Relaxed structures from a DFT study of Mg at the coincidence interface of Ru(0001) with N-terminated WC-type TaN(0001)

They can include metastable forms and reference structures, such as a clean host or a free molecule. Learned potentials proposed many of the starting structures, and made any amorphous part.

A slab (MgN52Ru95Ta39), relaxed in r2SCAN with the first 42 atoms held:
187
Lattice="10.8172 0 0 -5.4086 9.368 0 0 0 33.39" pbc="T T F"
Ta 4.583 0.255 13.347
Ta -0.413 1.661 13.347
Ta 8.302 3.828 13.335
Ta 3.303 5.285 13.347
Ta 6.23 6.021 13.335
Ta -1.652 6.719 13.335
Ta 7.492 0.954 13.354
Ta 2.491 2.4 13.387
Ta 5.381 3.136 13.359
Ta 0.409 4.535 13.359
Ta 1.243 7.454 13.354
Ta 4.147 8.16 13.354
Ta -3.725 8.898 13.359
N -2.918 5.523 14.436
N 7.064 2.662 14.49
N -0.89 3.343 14.483
N 4.998 4.857 14.483
N -0.022 6.229 14.49
N 5.84 7.677 14.49
N -2.044 8.369 14.483
N 9.161 0.468 14.593
N 1.214 1.15 14.598
N 4.213 1.919 14.598
N 2.047 4.132 14.598
N 2.891 6.958 14.593
N 0.83 9.143 14.593
Ru 2.39 0.808 16.337
Ru 5.179 0.779 16.27
Ru 7.926 0.835 16.33
Ru -0.256 0.883 16.27
Ru 3.921 3.108 16.337
Ru 1.163 3.284 16.337
Ru 2.551 5.538 16.27
Ru 3.827 7.844 16.33
Ru 1.129 7.889 16.33
Ru 6.608 3.131 16.376
Ru -1.511 3.24 16.385
Ru 5.219 5.446 16.385
Ru -2.918 5.523 16.42
Ru -0.2 5.601 16.376
Ru -4.344 7.837 16.376
Ru -1.644 7.882 16.385
N 9.145 0.488 6.51
N 1.241 1.208 6.514
N 4.154 1.928 6.514
N 7.065 2.648 6.506
N -0.841 3.37 6.506
N 2.074 4.09 6.514
N 4.987 4.812 6.506
N -2.919 5.531 6.498
N -0.006 6.25 6.506
N 2.907 6.972 6.51
N 5.818 7.694 6.506
N -2.086 8.412 6.506
N 0.825 9.133 6.51
Ta 4.567 0.24 7.511
Ta 7.479 0.961 7.508
Ta -0.422 1.685 7.511
Ta 2.49 2.402 7.522
Ta 5.399 3.123 7.511
Ta 8.312 3.844 7.501
Ta 0.411 4.561 7.511
Ta 3.324 5.283 7.511
Ta 6.235 6.007 7.501
Ta -1.67 6.725 7.501
Ta 1.243 7.444 7.508
Ta 4.155 8.17 7.508
Ta -3.749 8.891 7.511
N 9.148 0.476 9.092
N 1.248 1.2 9.099
N 4.152 1.922 9.099
N 7.064 2.636 9.088
N -0.833 3.355 9.089
N 2.074 4.076 9.099
N 4.981 4.8 9.09
N -2.918 5.522 9.081
N 0 6.241 9.088
N 2.905 6.964 9.092
N 5.819 7.689 9.088
N -2.083 8.41 9.089
N 0.829 9.126 9.092
Ta 4.573 0.242 10.469
Ta 7.484 0.958 10.467
Ta -0.419 1.676 10.469
Ta 2.491 2.4 10.486
Ta 5.4 3.123 10.469
Ta 8.315 3.838 10.456
Ta 0.411 4.558 10.469
Ta 3.319 5.282 10.469
Ta 6.233 6.005 10.456
Ta -1.667 6.724 10.456
Ta 1.243 7.445 10.467
Ta 4.155 8.164 10.467
Ta -3.746 8.887 10.469
N -2.918 5.523 11.846
N 9.152 0.469 11.89
N 1.253 1.196 11.896
N 4.152 1.93 11.896
N 7.067 2.638 11.869
N -0.836 3.344 11.866
N 2.068 4.074 11.896
N 4.972 4.809 11.866
N -0.003 6.245 11.869
N 2.897 6.965 11.89
N 5.817 7.686 11.869
N -2.072 8.415 11.866
N 0.832 9.134 11.89
Ru 1.135 1.635 18.401
Ru 3.829 1.611 18.401
Ru 6.528 1.604 18.409
Ru 9.246 1.62 18.405
Ru -0.202 3.961 18.438
Ru 2.503 3.957 18.404
Ru 5.184 3.954 18.439
Ru 1.159 6.295 18.413
Ru 3.847 6.306 18.407
Ru -0.214 8.642 18.407
Ru 2.489 8.648 18.391
Ru -2.923 8.659 18.438
Ru 5.189 8.67 18.411
Ru 7.89 3.961 18.462
Ru -1.562 6.298 18.451
Ru 6.546 6.309 18.451
Ru -0.219 0.848 20.54
Ru 5.186 0.831 20.539
Ru 7.894 0.842 20.544
Ru 2.498 5.52 20.543
Ru 1.136 7.862 20.531
Ru 3.842 7.866 20.531
Ru 2.479 0.842 20.564
Ru -1.569 3.187 20.557
Ru 1.143 3.188 20.563
Ru 3.841 3.173 20.562
Ru 6.548 3.175 20.558
Ru -2.919 5.522 20.572
Ru -0.213 5.528 20.573
Ru 5.199 5.52 20.573
Ru -4.281 7.864 20.557
Ru -1.571 7.862 20.556
Ru 1.132 1.621 22.708
Ru 3.841 1.62 22.707
Ru 6.543 1.622 22.706
Ru 9.245 1.622 22.704
Ru -0.222 3.961 22.706
Ru 2.486 3.967 22.705
Ru 5.194 3.96 22.706
Ru 7.894 3.961 22.724
Ru -1.573 6.303 22.712
Ru 1.134 6.307 22.71
Ru 3.838 6.306 22.707
Ru 6.545 6.304 22.712
Ru -2.923 8.648 22.702
Ru -0.213 8.648 22.697
Ru 5.185 8.647 22.698
Ru 2.486 8.65 22.697
Ru -0.216 0.834 24.822
Ru 2.483 0.841 24.83
Ru 5.181 0.834 24.824
Ru 7.892 0.844 24.846
Ru -1.592 3.194 24.834
Ru 1.141 3.179 24.827
Ru 3.828 3.178 24.828
Ru 6.562 3.192 24.836
Ru -2.924 5.498 24.84
Ru 2.484 5.528 24.833
Ru -4.28 7.877 24.826
Ru -1.571 7.877 24.826
Ru 1.137 7.865 24.833
Ru 3.831 7.865 24.833
Ru -0.223 5.521 24.85
Ru 5.192 5.52 24.851
Ru 1.12 1.63 26.876
Ru 3.849 1.63 26.877
Ru 6.499 1.558 26.882
Ru 9.287 1.557 26.882
Ru -0.143 3.957 26.882
Ru 2.485 3.966 26.877
Ru 5.112 3.956 26.883
Ru 1.113 6.297 26.892
Ru 3.854 6.294 26.89
Ru -1.539 6.376 26.881
Ru 6.508 6.374 26.88
Ru -2.926 8.634 26.873
Ru -0.214 8.645 26.874
Ru 5.183 8.645 26.874
Ru 2.483 8.669 26.889
Mg 7.891 3.963 27.392

A slab (MgN52Ru96Ta39), relaxed in r2SCAN with the first 42 atoms held:
188
Lattice="10.8172 0 0 -5.4086 9.368 0 0 0 33.39" pbc="T T F"
Ta 4.583 0.255 13.347
Ta -0.413 1.661 13.347
Ta 8.302 3.828 13.335
Ta 3.303 5.285 13.347
Ta 6.23 6.021 13.335
Ta -1.652 6.719 13.335
Ta 7.492 0.954 13.354
Ta 2.491 2.4 13.387
Ta 5.381 3.136 13.359
Ta 0.409 4.535 13.359
Ta 1.243 7.454 13.354
Ta 4.147 8.16 13.354
Ta -3.725 8.898 13.359
N -2.918 5.523 14.436
N 7.064 2.662 14.49
N -0.89 3.343 14.483
N 4.998 4.857 14.483
N -0.022 6.229 14.49
N 5.84 7.677 14.49
N -2.044 8.369 14.483
N 9.161 0.468 14.593
N 1.214 1.15 14.598
N 4.213 1.919 14.598
N 2.047 4.132 14.598
N 2.891 6.958 14.593
N 0.83 9.143 14.593
Ru 2.39 0.808 16.337
Ru 5.179 0.779 16.27
Ru 7.926 0.835 16.33
Ru -0.256 0.883 16.27
Ru 3.921 3.108 16.337
Ru 1.163 3.284 16.337
Ru 2.551 5.538 16.27
Ru 3.827 7.844 16.33
Ru 1.129 7.889 16.33
Ru 6.608 3.131 16.376
Ru -1.511 3.24 16.385
Ru 5.219 5.446 16.385
Ru -2.918 5.523 16.42
Ru -0.2 5.601 16.376
Ru -4.344 7.837 16.376
Ru -1.644 7.882 16.385
N 9.145 0.488 6.51
N 1.241 1.208 6.515
N 4.154 1.928 6.515
N 7.064 2.648 6.507
N -0.841 3.37 6.507
N 2.074 4.09 6.515
N 4.987 4.812 6.507
N -2.919 5.531 6.499
N -0.006 6.25 6.507
N 2.907 6.973 6.511
N 5.818 7.695 6.507
N -2.087 8.412 6.507
N 0.825 9.133 6.511
Ta 4.567 0.24 7.512
Ta 7.479 0.962 7.509
Ta -0.422 1.685 7.512
Ta 2.49 2.402 7.523
Ta 5.399 3.123 7.512
Ta 8.312 3.844 7.501
Ta 0.411 4.561 7.512
Ta 3.324 5.283 7.512
Ta 6.235 6.008 7.502
Ta -1.67 6.725 7.501
Ta 1.243 7.444 7.509
Ta 4.155 8.17 7.509
Ta -3.749 8.891 7.512
N 9.148 0.476 9.092
N 1.248 1.2 9.1
N 4.152 1.922 9.1
N 7.063 2.636 9.089
N -0.834 3.356 9.09
N 2.074 4.076 9.1
N 4.981 4.8 9.09
N -2.918 5.522 9.081
N 0 6.241 9.089
N 2.905 6.964 9.092
N 5.819 7.689 9.089
N -2.083 8.41 9.09
N 0.828 9.126 9.092
Ta 4.573 0.242 10.469
Ta 7.484 0.958 10.468
Ta -0.419 1.676 10.469
Ta 2.491 2.4 10.486
Ta 5.4 3.123 10.469
Ta 8.315 3.838 10.456
Ta 0.411 4.558 10.469
Ta 3.319 5.282 10.469
Ta 6.233 6.005 10.456
Ta -1.667 6.724 10.456
Ta 1.242 7.445 10.468
Ta 4.155 8.164 10.468
Ta -3.746 8.887 10.469
N -2.918 5.523 11.846
N 9.152 0.469 11.89
N 1.253 1.197 11.896
N 4.152 1.93 11.896
N 7.067 2.638 11.869
N -0.836 3.344 11.866
N 2.068 4.074 11.896
N 4.972 4.809 11.866
N -0.003 6.244 11.869
N 2.897 6.965 11.89
N 5.817 7.686 11.869
N -2.072 8.415 11.866
N 0.832 9.134 11.89
Ru 1.136 1.636 18.403
Ru 3.829 1.612 18.403
Ru 6.527 1.604 18.411
Ru 9.248 1.622 18.406
Ru -0.201 3.958 18.44
Ru 2.503 3.956 18.403
Ru 5.185 3.953 18.439
Ru 1.161 6.294 18.411
Ru 3.845 6.307 18.405
Ru -0.214 8.643 18.406
Ru 2.49 8.646 18.39
Ru -2.922 8.66 18.439
Ru 5.19 8.671 18.41
Ru 7.893 3.961 18.452
Ru -1.561 6.299 18.452
Ru 6.549 6.311 18.451
Ru -0.217 0.849 20.54
Ru 5.187 0.833 20.543
Ru 7.895 0.84 20.53
Ru 2.499 5.52 20.54
Ru 1.137 7.863 20.531
Ru 3.844 7.867 20.526
Ru 2.481 0.843 20.564
Ru -1.568 3.187 20.557
Ru 1.144 3.187 20.566
Ru 3.843 3.172 20.564
Ru 6.549 3.175 20.556
Ru -2.918 5.524 20.571
Ru -0.212 5.529 20.558
Ru 5.198 5.52 20.557
Ru -4.277 7.866 20.558
Ru -1.571 7.862 20.556
Ru 1.135 1.622 22.712
Ru 3.84 1.621 22.715
Ru 6.545 1.618 22.711
Ru 9.248 1.618 22.706
Ru -0.215 3.963 22.706
Ru 2.487 3.965 22.712
Ru 5.189 3.964 22.705
Ru 7.898 3.963 22.71
Ru -1.566 6.304 22.71
Ru 1.138 6.308 22.709
Ru 3.837 6.306 22.701
Ru 6.543 6.308 22.708
Ru -0.212 8.65 22.708
Ru 2.488 8.648 22.699
Ru -2.923 8.651 22.705
Ru 5.191 8.65 22.705
Ru -0.217 0.843 24.837
Ru 2.483 0.843 24.842
Ru 5.188 0.843 24.829
Ru 7.899 0.841 24.829
Ru -1.566 3.183 24.84
Ru 1.134 3.183 24.844
Ru 3.835 3.183 24.842
Ru 6.542 3.19 24.828
Ru -2.923 5.526 24.846
Ru -0.216 5.522 24.841
Ru 2.486 5.523 24.837
Ru 5.189 5.525 24.843
Ru -4.276 7.867 24.844
Ru -1.577 7.866 24.826
Ru 1.135 7.865 24.829
Ru 3.844 7.862 24.823
Ru 1.134 1.623 26.889
Ru 3.845 1.619 26.897
Ru 9.24 1.616 26.894
Ru 6.543 1.668 26.885
Ru -0.217 3.966 26.886
Ru 2.486 3.963 26.889
Ru 5.19 3.958 26.884
Ru 7.895 3.958 26.883
Ru -1.565 6.311 26.883
Ru 1.136 6.317 26.893
Ru 3.835 6.309 26.885
Ru 6.541 6.306 26.885
Ru -0.26 8.625 26.886
Ru 2.529 8.624 26.882
Ru 5.184 8.649 26.885
Ru -2.92 8.652 26.885
Mg 6.549 0.053 29.023

A slab (MgN52Ru96Ta39), relaxed in r2SCAN with the first 42 atoms held:
188
Lattice="10.8172 0 0 -5.4086 9.368 0 0 0 33.39" pbc="T T F"
Ta 4.583 0.255 13.347
Ta -0.413 1.661 13.347
Ta 8.302 3.828 13.335
Ta 3.303 5.285 13.347
Ta 6.23 6.021 13.335
Ta -1.652 6.719 13.335
Ta 7.492 0.954 13.354
Ta 2.491 2.4 13.387
Ta 5.381 3.136 13.359
Ta 0.409 4.535 13.359
Ta 1.243 7.454 13.354
Ta 4.147 8.16 13.354
Ta -3.725 8.898 13.359
N -2.918 5.523 14.436
N 7.064 2.662 14.49
N -0.89 3.343 14.483
N 4.998 4.857 14.483
N -0.022 6.229 14.49
N 5.84 7.677 14.49
N -2.044 8.369 14.483
N 9.161 0.468 14.593
N 1.214 1.15 14.598
N 4.213 1.919 14.598
N 2.047 4.132 14.598
N 2.891 6.958 14.593
N 0.83 9.143 14.593
Ru 2.39 0.808 16.337
Ru 5.179 0.779 16.27
Ru 7.926 0.835 16.33
Ru -0.256 0.883 16.27
Ru 3.921 3.108 16.337
Ru 1.163 3.284 16.337
Ru 2.551 5.538 16.27
Ru 3.827 7.844 16.33
Ru 1.129 7.889 16.33
Ru 6.608 3.131 16.376
Ru -1.511 3.24 16.385
Ru 5.219 5.446 16.385
Ru -2.918 5.523 16.42
Ru -0.2 5.601 16.376
Ru -4.344 7.837 16.376
Ru -1.644 7.882 16.385
N 9.145 0.488 6.511
N 1.241 1.208 6.515
N 4.154 1.928 6.515
N 7.065 2.648 6.507
N -0.841 3.37 6.507
N 2.074 4.09 6.515
N 4.987 4.812 6.507
N -2.919 5.531 6.499
N -0.006 6.25 6.507
N 2.907 6.973 6.511
N 5.818 7.695 6.507
N -2.087 8.412 6.507
N 0.825 9.133 6.511
Ta 4.567 0.24 7.512
Ta 7.479 0.962 7.509
Ta -0.422 1.685 7.512
Ta 2.49 2.402 7.523
Ta 5.399 3.123 7.512
Ta 8.312 3.844 7.502
Ta 0.411 4.561 7.512
Ta 3.324 5.283 7.512
Ta 6.235 6.008 7.502
Ta -1.67 6.725 7.502
Ta 1.243 7.444 7.509
Ta 4.155 8.17 7.509
Ta -3.749 8.891 7.512
N 9.148 0.476 9.092
N 1.248 1.2 9.1
N 4.151 1.922 9.1
N 7.063 2.636 9.089
N -0.834 3.356 9.09
N 2.074 4.076 9.1
N 4.981 4.8 9.09
N -2.918 5.522 9.082
N 0 6.241 9.089
N 2.905 6.964 9.092
N 5.819 7.689 9.089
N -2.083 8.41 9.09
N 0.828 9.126 9.092
Ta 4.573 0.242 10.469
Ta 7.484 0.959 10.468
Ta -0.419 1.676 10.469
Ta 2.491 2.4 10.486
Ta 5.4 3.123 10.469
Ta 8.315 3.838 10.456
Ta 0.411 4.558 10.469
Ta 3.319 5.282 10.469
Ta 6.233 6.005 10.456
Ta -1.667 6.724 10.456
Ta 1.242 7.445 10.468
Ta 4.155 8.164 10.468
Ta -3.746 8.887 10.469
N -2.918 5.523 11.846
N 9.152 0.469 11.89
N 1.253 1.196 11.896
N 4.152 1.93 11.896
N 7.067 2.638 11.869
N -0.836 3.344 11.866
N 2.068 4.074 11.896
N 4.972 4.809 11.866
N -0.003 6.244 11.869
N 2.897 6.965 11.89
N 5.817 7.686 11.869
N -2.072 8.415 11.866
N 0.832 9.134 11.89
Ru 1.137 1.636 18.403
Ru 3.83 1.612 18.404
Ru 6.527 1.605 18.411
Ru 9.248 1.621 18.406
Ru -0.2 3.958 18.439
Ru 2.504 3.956 18.403
Ru 5.184 3.953 18.439
Ru 1.162 6.294 18.411
Ru 3.845 6.306 18.406
Ru -0.213 8.643 18.406
Ru 2.49 8.645 18.39
Ru -2.922 8.659 18.439
Ru 5.19 8.67 18.41
Ru 7.893 3.96 18.452
Ru -1.561 6.298 18.452
Ru 6.549 6.31 18.452
Ru -0.217 0.847 20.541
Ru 5.189 0.831 20.541
Ru 7.896 0.84 20.535
Ru 2.499 5.519 20.54
Ru 1.138 7.863 20.529
Ru 3.845 7.868 20.529
Ru 2.482 0.841 20.564
Ru -1.568 3.185 20.558
Ru 1.145 3.185 20.564
Ru 3.843 3.171 20.564
Ru 6.551 3.174 20.558
Ru -2.918 5.522 20.57
Ru -0.212 5.528 20.558
Ru 5.2 5.52 20.557
Ru -4.277 7.865 20.557
Ru -1.57 7.861 20.557
Ru 1.137 1.621 22.711
Ru 3.84 1.62 22.711
Ru 6.547 1.616 22.714
Ru 9.248 1.616 22.711
Ru -0.212 3.963 22.704
Ru 2.489 3.964 22.712
Ru 5.19 3.963 22.704
Ru 7.897 3.962 22.711
Ru -1.566 6.306 22.711
Ru 1.139 6.305 22.705
Ru 3.838 6.305 22.701
Ru 6.545 6.307 22.709
Ru -2.919 8.646 22.705
Ru -0.213 8.647 22.704
Ru 2.489 8.647 22.702
Ru 5.191 8.647 22.707
Ru -0.211 0.834 24.825
Ru 2.487 0.839 24.843
Ru 5.185 0.835 24.825
Ru 7.896 0.838 24.846
Ru -1.568 3.189 24.826
Ru 1.135 3.182 24.84
Ru 3.839 3.181 24.84
Ru 6.543 3.188 24.829
Ru -0.215 5.523 24.841
Ru 2.487 5.524 24.835
Ru 5.19 5.523 24.839
Ru -4.272 7.865 24.85
Ru -1.572 7.866 24.849
Ru 1.129 7.863 24.825
Ru 3.845 7.861 24.825
Ru -2.922 5.527 24.852
Ru 1.13 1.621 26.888
Ru 3.846 1.621 26.889
Ru 6.502 1.642 26.888
Ru 9.292 1.644 26.886
Ru -0.219 3.958 26.885
Ru 2.487 3.962 26.882
Ru 5.194 3.955 26.885
Ru 7.897 3.956 26.89
Ru -1.565 6.304 26.889
Ru 1.14 6.313 26.885
Ru 3.837 6.311 26.885
Ru 6.54 6.303 26.889
Ru 2.487 8.599 26.884
Ru 5.185 8.648 26.892
Ru -2.922 8.651 26.891
Ru -0.212 8.65 26.892
Mg 7.904 0.84 29.015
